First-principles data

According to HSE, Sn₂Pb₁₉S₁₅Se₆ (space group Cm) (distant dopant pair) has a theoretical widest gap near the Fermi level of 0.531 eV and a theoretical gap between filled and empty levels of 0.531 eV. Experiment gives CsK2Sb (cubic, AlCu2Mn type, Fm-3m) a band gap of 1.0 eV (p-type). According to HSE, Rb_{Cs} in cubic CsK₂Sb (1 in every 8 substituted) has a theoretical widest gap near the Fermi level of 1.526 eV and a theoretical gap between filled and empty levels of 1.526 eV. According to BEEF-vdW, a neutral Fe-on-Pd antisite in FeCo2PdNi4 (space group P-4m2) (32-atom cell) has a density of states within about 0.4 eV of the Fermi level of 1.084 states/eV per atom, a spin polarisation near the Fermi level of -67.55 %, a net spin moment of the cell of 38 μB and a largest spin moment on one atom of 2.779 μB. According to r²SCAN-L, YB₆ (space group Pm-3m) has a density of states within about 0.4 eV of the Fermi level of 0.124 states/eV per atom.